baddeleyite-type hafnium(IV) oxide, nearest-neighbor Y_Hf–Sn_Hf pair, charge 0, spin 1/2, about C1 symmetry, nucleus: O with 3 Hf at 2.04 to 2.13 Å, 2.77 Å from the atom with the most spin; r²SCAN on HSE06 geometries (remark: in a test radical the isotropic part was over 25% off the all-electron value); ¹⁷O isotropic hyperfine coupling constant: -4.96 MHz; anisotropic ¹⁷O hyperfine coupling constant b (A∥ = a + 2b): -5.20 MHz
beta-Ga2O3 [C2/m], S on O's site next to a vacancy of Ga, charge 0, spin 1/2, on the Ga site with 4 O at a mean 1.84 Å and the O site with 3 Ga at a mean 1.87 Å, about C1 symmetry, nucleus: O with 1 S at 1.60 Å and 1 Ga at 2.02 Å, 1.6 Å from the atom with the most spin; PBEsol on HSE06 geometries (remark: a lower, rearranged state exists); ¹⁷O isotropic hyperfine coupling constant: -16.0 MHz; anisotropic ¹⁷O hyperfine coupling constant b (A∥ = a + 2b): -20.5 MHz; ¹⁷O nuclear quadrupole coupling e²Qq/h: -9.42 MHz; Voronoi spin population of the atom: 0.121 electrons
alpha-aluminum(III) oxide [#167], nearest-neighbor Ge_Al–Cl_O pair, charge -1, spin 1/2, about C1 symmetry, nucleus: O with 3 Al at 1.78 to 1.88 Å, 2.84 Å from the atom with the most spin; HSE06 hybrid DFT; ¹⁷O isotropic hyperfine coupling constant: -22.4 MHz; anisotropic ¹⁷O hyperfine coupling constant b (A∥ = a + 2b): -3.86 MHz; ¹⁷O nuclear quadrupole coupling e²Qq/h: 3.49 MHz; EFG asymmetry (Vxx − Vyy)/Vzz: 0.40; Voronoi spin population of the atom: 0.040 electrons; integrated s spin density inside the atomic PAW sphere: 0.002 electrons
m-zirconium(IV) oxide, Se_O center, charge +3, spin 1/2, on the O site with 3 Zr at a mean 2.09 Å, about C1 symmetry, nucleus: O with 1 Se at 1.90 Å and 3 Zr at 2.23 to 2.26 Å, 1.9 Å from the atom with the most spin; r²SCAN on HSE06 geometries (remark: this charge is never the stable one; in a test radical the isotropic part was over 25% off the all-electron value); ¹⁷O isotropic hyperfine coupling constant: -27.0 MHz; anisotropic ¹⁷O hyperfine coupling constant b (A∥ = a + 2b): -15.6 MHz
HfZrO4 [Pc], W on Hf's site next to interstitial O, polar orthorhombic phase, Hf and Zr in alternate (001) planes, charge +1, spin 1/2, about C1 symmetry, nucleus: O with 1 Hf at 1.97 Å and 2 Zr at 2.01 to 2.08 Å, 2.48 Å from the atom with the most spin; PBEsol on HSE06 geometries (remark: this charge is never the stable one); ¹⁷O isotropic hyperfine coupling constant: -2.46 MHz; anisotropic ¹⁷O hyperfine coupling constant b (A∥ = a + 2b): -3.22 MHz; ¹⁷O nuclear quadrupole coupling e²Qq/h: 0.87 MHz; Voronoi spin population of the atom: 0.018 electrons
bixbyite yttrium sesquioxide, nearest-neighbor V_O–N_O pair, charge +2, spin 1/2, about C1 symmetry, nucleus: O with 4 Y at 2.24 to 2.34 Å, 2.89 Å from the atom with the most spin; DD-PBE0 on HSE06 geometries; ¹⁷O isotropic hyperfine coupling constant: -6.31 MHz; anisotropic ¹⁷O hyperfine coupling constant b (A∥ = a + 2b): -5.29 MHz; ¹⁷O nuclear quadrupole coupling e²Qq/h: 0.79 MHz; Voronoi spin population of the atom: 0.030 electrons